Task: estimate the DFT-PBE result for Zr4Co7Ge6 (Im-3m) (remark: doubtful: it includes the strain energy of another functional's geometry).
Answer: formation energy from the elements -0.6 eV/atom

Task: estimate the DFT-PBE result for Os4GeSi3 (R3).
Answer: formation energy from the elements -0.2 eV/atom

Task: estimate the RPBE result for Ge2ZrTiO6 (P4mm) (remark: doubtful: it includes the strain energy of another functional's geometry).
Answer: formation energy from the elements -2.0 eV/atom

Q: What does DFT-PBEsol give for MgLu2TiO6 (P4/mmm)?
A: The formation energy from the elements is -3.0 eV/atom.